Ta-Rh compound TaRh2 (#63); OFR2 (remark: doubtful: it includes the strain energy of another functional's geometry); energy relative to the Pnma structure 29.24 meV/atom
Ta-Co compound TaCo (#166); PET-OMat-S (machine-learned potential); energy relative to the Pnma structure 431.3 meV/atom
CO2 (carbon dioxide) (#62), optimized starting from the Pna2_1 phase; r²SCAN0 (remark: doubtful: it includes the strain energy of another functional's geometry); energy relative to the Pnma structure -0.01 meV/atom
CSe2 (Pna21); rVV10; energy relative to the Pnma structure 5.69 meV/atom
NaTi2O4 (sodium titanium oxide) (#227); PBEsol+SOC (remark: doubtful: it includes the strain energy of another functional's geometry); energy relative to the Pnma structure 18.73 meV/atom
HgCl2 (mercuric chloride) (#225); PET-MAD-S 1.6 (machine-learned potential) (remark: doubtful: it includes the strain energy of another functional's geometry); energy relative to the Pnma structure 238.3 meV/atom
half-Heusler PdTiGe; LDA (remark: doubtful: it includes the strain energy of another functional's geometry); energy relative to the Pnma structure 102.5 meV/atom
CsPbBr3 (cesium lead bromide) (#167); PBE0-1/3 (remark: doubtful: it includes the strain energy of another functional's geometry); energy relative to the Pnma structure 3.19 meV/atom
VLiPO5 (#39); LDA (remark: doubtful: it includes the strain energy of another functional's geometry); energy relative to the Pnma structure 44.30 meV/atom
ZrAuSn (P63mc); revTPSS (remark: doubtful: it includes the strain energy of another functional's geometry); energy relative to the Pnma structure 13.71 meV/atom
WN (tungsten mononitride) (#186); HSE03 (remark: doubtful: it includes the strain energy of another functional's geometry); energy relative to the Pnma structure 200.3 meV/atom
WP (I41md); HSEsol (remark: doubtful: it includes the strain energy of another functional's geometry); energy relative to the Pnma structure 13.84 meV/atom
zincblende vanadium monosulfide; vdW-DF-cx (remark: doubtful: it includes the strain energy of another functional's geometry); energy relative to the Pnma structure 468.0 meV/atom
ZrMoSi (zirconium molybdenum silicide) (#139); LDA (remark: doubtful: it includes the strain energy of another functional's geometry); energy relative to the Pnma structure 84.70 meV/atom
Ni2Ge (P-62m); PET-OMat-S (machine-learned potential); energy relative to the Pnma structure 0.61 meV/atom
CdI2-type hafnium diselenide; r²SCANh (remark: doubtful: it includes the strain energy of another functional's geometry); energy relative to the Pnma structure -309.8 meV/atom